Computed values

[PBEsol] trigonal Al2AsGaSb2 (space group P3m1) (remark: doubtful): c-axis lattice thermal conductivity at room temperature = 10.87 W/mK
[SevenNet-l3i5 (machine-learned potential)] hexagonal AgNi6Sb (space group P-6m2), at the lattice parameters of Ni6InSb (remark: without LO-TO splitting): highest phonon wavenumber at q = 0 (without LO–TO splitting) = 254 1/cm